Simulation summary

crystal, symmetry, method, mean distance from In to its 2 nearest neighbours [Å], mean distance from Al to its 2 nearest neighbours [Å]
AlInGa2N2As2, Pm, r²SCAN, 2.179, 2.035